Calculated properties

| compound | system | functional | remark | result |
|---|---|---|---|---|
| methylated amorphous SiO2 (a model of SiOCH), with 2.8 Si-CH3 and 1.4 OH per nm², carrying the product of O-H* + Ru(EtCp)(dmpd) → O-Ru(EtCp)* + Hdmpd | reaction Ru(EtCp)* + H2 → RuH* + EtCpH, simulation cell cross-section 1.45 nm² | HSE06-D3(BJ)//r²SCAN+rVV10 | not checked against measurements; one patch of a glass that a learned potential made; the precursor's own reaction is doubtful; the slab may have a lower form | net reaction energy with reactants and products at infinite separation and the surface annealed 2.78 eV |
| dissociation of adsorbed CHNHC into adsorbed CHNC and H on Ru(10-11) | - | RPBE//rev-vdW-DF2 | not checked against measurements | energy change of the surface reaction, each species adsorbed on its own -0.02 eV |
| dissociation of adsorbed SiH3N(CH3)2 into adsorbed SiH2N(CH3)2 and an adsorbed H atom on Ni-terminated δ-Ni2Si(100) (axes b < a < c) | - | r²SCAN+rVV10//rev-vdW-DF2 | not checked against measurements | energy change of the surface reaction, each species adsorbed on its own -0.59 eV |
| SiClOCH(CH3)2(ads) → CH3CH(CH3)O(ads) + SiCl(ads) on C49-TiSi2(021) (Si termination, a < c < b) | - | rev-vdW-DF2 | not checked against measurements | energy change of the surface reaction, each species adsorbed on its own -0.69 eV |
| the reaction COOH* → CO* + OH* on Mo(321) | - | optB88-vdW//rev-vdW-DF2 | not checked against measurements | energy change of the surface reaction, each species adsorbed on its own -1.66 eV |
| bare W(110) | reaction HfI4 → HfI3* + I* at a full inhibitor layer of acetylacetone (enol) (bound by Hacac → C5H7O2* + ½ H2; 2.7 per nm²), 1.48 nm² cell | optB88-vdW//r²SCAN+rVV10 | not checked against measurements | reaction energy with the products still adsorbed, referenced to the separated reactants 0.56 eV |
| dissociation of adsorbed CoH(PF2)(PF3) into adsorbed Co(PF2)(PF3) and H on the Al/Co-terminated CoAl(110) surface | - | optB88-vdW//rev-vdW-DF2 | this method puts whole depositions too far uphill | energy change of the surface reaction, each species adsorbed on its own 0.01 eV |
| dissociation of adsorbed BH2F into adsorbed BH2 and F on Rh(211) | - | optB88-vdW//rev-vdW-DF2 | not checked against measurements | energy change of the surface reaction, each species adsorbed on its own 0.56 eV |
| the reaction cyclo[CH(CH3)CH2CH2CH2CH2]* → cyclo[C(CH3)CH2CH2CH2CH2]* + H* on Ir(111) | - | optB88-vdW//rev-vdW-DF2 | not checked against measurements | energy change of the surface reaction, each species adsorbed on its own 0.10 eV |
| the reaction Co(tmeda)Cl2* + SiI3* → Co(tmeda)Cl* + SiClI3* on Si-terminated CoSi2(111) | tmeda: tetramethylethylenediamine | r²SCAN+rVV10//rev-vdW-DF2 | this method puts whole depositions too far uphill | energy change of the surface reaction, each species adsorbed on its own 0.72 eV |
| dissociation of adsorbed CH3CH2CH2CH2 into adsorbed CH3CH2CH2CH and H on Ni(111) | - | RPBE//rev-vdW-DF2 | not checked against measurements | energy change of the surface reaction, each species adsorbed on its own -0.27 eV |
| borophosphosilicate glass (Si28B6P4O75, B:P:Si = 3:2:14) | reaction B-O + HF → B-F + H-O of one molecule with one B-O bond, single site picked for low TS energy, d(B–O) = 1.35 Å, attacked B coordination 3 O, leaving O coordination 1 B + 1 Si, ∠B–O–Si = 155° | rev-vdW-DF2 on r²SCAN+rVV10 geometries | the same calculation in r2SCAN+rVV10 missed its lab check on reaction energies; the glass is a bond-switching model; other bonds change too; the molecule splits at another bond first | overall reaction energy from the free gas molecule and guest-free glass to the product (negative if downhill) -0.65 eV |
| fragmentation of surface-bound Mo(HF)(NH)F2 into surface-bound Mo(NH)F2 and HF on the (001) face of beta-Mo2N terminated by molybdenum and nitrogen | - | RPBE//rev-vdW-DF2 | this method puts whole depositions too far uphill | energy change of the surface reaction, each species adsorbed on its own -0.51 eV |